a-InGaZnO<sub>4</sub> (cooling rate 3 K/ps), O atom (bonded to 1 In, 2 Ga and 1 Zn; 2.80 Å from the defect) at an O vacancy (charge 0; the missing O was bonded to 3 In; nearest metals In at 1.7 Å, In at 2.1 Å, In at 2.4 Å, Ga at 2.9 Å and Ga at 3.5 Å)
functional: HSE06 on r2SCAN geometries
remark: such values missed their lab check; a learned potential made the glass
quadrupole coupling C_Q of ¹⁷O: 5.71 MHz

amorphous In-Ga-Zn oxide (In:Ga:Zn = 5:1:6), O atom (bonded to 1 In and 2 Zn at 1.92 to 2.09 Å), defect-free, quenched sample 1
functional: HSE06 on r2SCAN geometries
remark: such values missed their lab check; a learned potential made the glass
quadrupole coupling C_Q of ¹⁷O: 4.20 MHz

amorphous In-Ga-Zn oxide (In:Ga:Zn = 2:1:1), O atom (bonded to 2 In and 1 Ga; 3.90 Å from the defect) at interstitial H (charge -1; as a hydroxyl; nearest metals Ga at 2.4 Å, In at 2.7 Å, In at 2.7 Å, In at 2.8 Å and In at 2.8 Å)
functional: DFT-r2SCAN
remark: such values missed their lab check; a learned potential made the glass; metals trap two of the electrons, and in HSE06 such forms are almost never as stable as charge +1
quadrupole coupling C_Q of ¹⁷O: 4.41 MHz
field-gradient asymmetry η: 0.67

amorphous indium gallium zinc oxide with an atomic ratio of In:Ga:Zn = 4:2:3, O atom (neighbours Zn at 1.88 Å (which has 4 O), In at 2.12 Å (6 O), In at 2.17 Å (6 O), In at 2.60 Å (5 O); 2.65 Å from the defect) at interstitial H (charge -1; as H on metal; nearest metals In at 1.9 Å, In at 1.9 Å, Zn at 3.5 Å, Zn at 3.5 Å and In at 3.6 Å)
functional: HSE06 on r2SCAN geometries
remark: such values missed their lab check; a learned potential made the glass; usually not the lowest form at this charge; includes a lasting rearrangement of the glass
quadrupole coupling C_Q of ¹⁷O: -2.14 MHz
field-gradient asymmetry η: 0.40

amorphous indium gallium zinc oxide with an atomic ratio of In:Ga:Zn = 2:2:1, O atom (of a hydroxyl; neighbours Ga at 1.93 Å (which has 5 O), In at 2.19 Å (6 O); H at 1.001 Å; 1.0 Å from the defect) at interstitial H (charge -1; as a hydroxyl; nearest metals Ga at 2.3 Å, In at 2.5 Å, In at 2.7 Å, In at 2.9 Å and Zn at 3.2 Å)
functional: DFT-r2SCAN
remark: such values missed their lab check; a learned potential made the glass; metals trap two of the electrons, and in HSE06 such forms are almost never as stable as charge +1
quadrupole coupling C_Q of ¹⁷O: 5.18 MHz
field-gradient asymmetry η: 0.43

amorphous indium gallium zinc oxide with an atomic ratio of In:Ga:Zn = 2:1:2, O atom (bonded to 1 In and 3 Zn; 3.88 Å from the defect) at interstitial H (charge +1; as a hydroxyl; nearest metals Ga at 2.3 Å, Ga at 2.5 Å, Zn at 2.7 Å, Ga at 3.3 Å and In at 3.3 Å)
functional: LAK on r2SCAN geometries
remark: such values missed their lab check; a learned potential made the glass; includes a lasting rearrangement of the glass
quadrupole coupling C_Q of ¹⁷O: -1.71 MHz

amorphous indium gallium zinc oxide with an atomic ratio of In:Ga:Zn = 1:1:4, O atom (bonded to 1 In and 3 Zn; 3.18 Å from the defect) at an O vacancy (charge +2; the missing O was bonded to 1 In, 1 Ga and 1 Zn; nearest metals Ga at 1.9 Å, In at 2.1 Å, Zn at 2.3 Å, Zn at 3.2 Å and Zn at 3.3 Å)
functional: HSE06 on r2SCAN geometries
remark: such values missed their lab check; a learned potential made the glass; includes a lasting rearrangement of the glass
quadrupole coupling C_Q of ¹⁷O: -2.89 MHz